The removal of one surface atom as SiF2(g) on bare buckled-dimer Si(100), p(2×2) cell, following HF adsorption to 3.4 × 10¹⁴ molecules cm⁻² (1.18 nm² cell) was studied in RPBE//r²SCAN+rVV10 (remark: not checked against measurements; an upper bound), where its removal energy (at the easiest site found, with any ligands taken from the surface) equals 4.29 eV.